First-principles data

- Cs3Hg2CdCl9 (space group P-3m1): r²SCAN+rVV10 shifted to the HSE06 gap calculated offset of the absorption onset above the band gap 1.18 eV, direct absorption edge (α = 10 μm⁻¹) 4.23 eV, α_direct at λ = 589 nm 0.36 per μm, maximum theoretical PV efficiency for a 0.5-micrometer-thick absorber (direct absorption only) 9.5 %